First-principles data

Compound; Symmetry; Theory; Remark; Atomic volume [Å³/atom]
tetragonal Na2CdSiSe4; I-42m, no. 121; DFT (LDA); -; 22.1
tetragonal TiZn; P4/mmm, no. 123; DFT-r2SCAN; -; 15.2
rhombohedral CsKO8BrCl; R3m, no. 160; DFT-PBEsol; -; 17.9
monoclinic Sc6Se2S3; C2/m, no. 12; DFT-r2SCAN; -; 19.8
Ga3BN4; P-43m; DFT-HSE06; -; 9.8
orthorhombic CrFe2Rh3; Cmmm, no. 65; DFT-PBEsol; doubtful; 12.5
orthorhombic Sc5SbSe4; Immm, no. 71; DFT-r2SCAN; -; 21.4
monoclinic ZnCd4SeSTe3; Cm, no. 8; DFT-PBEsol; -; 29.5